First-principles data

ωB97X-D3(BJ) gives the first-order saddle point on the gas-phase ligand-exchange pathway from HfI4 + SiCl4 to HfClI3 + SiCl3I (singlet pathway) a Si-I distance (forming bond) of 2.68 Å and a Si-I Mayer bond order (forming bond) of 0.71.

ωB97X-D3(BJ) predicts that the metathesis reaction SiH3I + BH3 → SiH4 + BH2I in the gas phase has a Si-I distance (reacting bond in the first reactant) of 2.42 Å, a Si-I Mayer bond order (reacting bond in the first reactant) of 1.14, a Hirshfeld charge on the Si in the first reactant of 0.28 e, a B-H distance (reacting bond in the second reactant) of 1.20 Å, a B-H Mayer bond order (reacting bond in the second reactant) of 0.98 and a Hirshfeld charge on the B in the second reactant of 0.18 e.